Formula; Method; Remark; Free-atom-referenced adsorption energy once the atom has entered or restructured the surface [eV]
one W atom adsorbed on two Pd monolayers grown pseudomorphically on Mo(110); r2SCAN+rVV10; "this method missed its lab check on metal adatoms; a lower site may have been missed; the added element's arrangement is assumed; one such structure, met by chance"; -7.163
a single Co adatom on TiN(111), with a full layer of NH in the places of the next N; r2SCAN+rVV10; "this method missed its lab check on metal adatoms; an idealized termination; one such structure, met by chance"; -3.290
one W atom adsorbed on two Pt monolayers grown pseudomorphically on Ru(0001); r2SCAN+rVV10; "this method missed its lab check on metal adatoms; probably depends on the cell's size; the added element's arrangement is assumed; one such structure, met by chance"; -6.233
single Al adatom at an A-type step on Al(111) with 50% Bi in the edge row, at every other site; r2SCAN+rVV10; "this method missed its lab check on metal adatoms; the added element's arrangement is assumed; one such structure, met by chance"; -4.121
single Fe adatom at a close-packed step on vicinal V(110); PBEsol; "the same calculation in r2SCAN+rVV10 missed its lab check on metal adatoms; functionals disagree on its spin; one such structure, met by chance"; -6.090
a single Ni adatom at a B step (with a triangular microfacet) of Mg(0001); r2SCAN+rVV10; "this method missed its lab check on metal adatoms; one such structure, met by chance"; -4.388
Co adatom on bare InP(110); r2SCAN+rVV10; "this method missed its lab check on metal adatoms; one such structure, met by chance"; -3.543
single Ir adatom at a square-microfacet (A-type) step on the Au(111) surface; r2SCAN+rVV10; "this method missed its lab check on metal adatoms; one such structure, met by chance"; -5.984